DFT results

We ran DFT (PBEsol) on BeHgCdTe₃ (Imm2) and found that its electron effective mass is 0.07 m0.

When TlAsTe₂ (R3m) is calculated with LMBJ, the electron effective mass is 0.21 m0.

When AlB4P4Sb (I-4) is calculated with DFT-LDA, the electron effective mass is 0.34 m0.

When TiSi3C4 (Amm2) is calculated with TASK (remark: doubtful), the electron effective mass is 0.58 m0.

We ran DFT (r2SCAN) on Ac2NTeI (C2/m) and found that its electron effective mass is 0.38 m0.

When RbLiTeF6 (P312) is calculated with DFT (PBEsol), the electron effective mass is 1.28 m0.

When CaCsSCl (R3m) is calculated with rVV10, the electron effective mass is 0.38 m0.

When SrHgF₄ (P4/mmm) is calculated with AK13, the electron effective mass is 0.85 m0.